Calculated properties

## CoSCl8 [I212121]
time-dependent r2SCAN results
main EELS peak energy (TDDFT): 23.2 eV

## Mo1 Ni6 Ti1 [P-6m2]
PBEsol results
ρ(300 K) for 8 nm × 8 nm wire: 41.0 uOhm cm

## Cd1 Li5 O3 [P2/c]
r2SCAN results
electron effective mass: 0.90 m0

## BaCo6Ni6B6 [R-3m]
a learned potential, at 300 K with vibrations, on a structure that the potential relaxed and DFT didn't results
MLIP atomic volume at 300 K with phonon contributions: 10.38 Å3/atom

## Br17 Li10 Sc3 Te1 [P2/m]
r2SCAN results
formation energy per atom: -1.77 eV/atom

## Ac2SnTe4Se3 [Amm2]
r2SCAN+rVV10 results
cell volume per atom: 31.0 Å3/atom

## Br1 Cl1 Pd1 S1 [P-1]
r2SCAN+rVV10 with independent particles and HSE06's gap results
ε_∞ (IPA): 6.43
spread of the absorption onset energy E_onset between polarisations: 0.08 eV
absorption coefficient at 589 nm: 0.00 per μm

## K1 Se1 [P-62m]
HSE06 results
calculated min. direct gap: 2.22 eV

## sulvanite-type Cu3NbS4, temperature: 300
PET-OMAD results
largest eigenvalue of the κ_l tensor at 300 K (MLIP + BTE): 4.57 W m-1 K-1
min. principal κ_L (300 K, BTE, MLIP): 4.57 W m-1 K-1
ratio of maximum to minimum directional lattice thermal conductivity at 300 K from the Boltzmann transport equation with a machine learning interatomic potential: 1.00
average isotopically pure lattice thermal conductivity at 300 K (BTE, machine-learning potential): 4.61 W m-1 K-1
average fractional linewidth Γ/ω at T = 300 K from the phonon BTE with an ML potential: 2.5 %
Λ at κ_cum/κ_L = 0.5 (MLP-based phonon BTE, 300 K): 42.1 nm

## Cd2 Ge2 Sr1 [I4/mmm]
anisotropic Eliashberg theory in r2SCAN results
anisotropic Migdal–Eliashberg critical temperature T_c calculated with r²SCAN: 6.6 K

## AcBO3 [R3m]
r2SCAN results
high-frequency relative permittivity: 3.48
frequency of the softest optical mode at the Brillouin-zone center: 150 cm-1
highest zone-centre vibrational frequency including the LO shift: 1375 cm-1
average frequency of the IR-active modes: 187 cm-1

## Li2 P2 S6 [C2/m]
time-dependent LDA results
main EELS peak energy (TDDFT): 19.1 eV